formula & symmetry & system & functional & remark & result \\
\hline
Br4 In1 Na2 Tl1 & P2/m, No. 10 & +3% strain along [100], no Poisson relaxation & MACE-MPA-0 (machine-learned potential) & without LO-TO splitting & highest zone-center phonon frequency 137 cm⁻¹ \\
KRb2BiF6 & R3 & - & DFT (LDA) & doubtful: the cell and its end members may not have kept one structure & energy of mixing from Rb3BiF6 and K3BiF6 in the R3 structure 3.062 meV/atom \\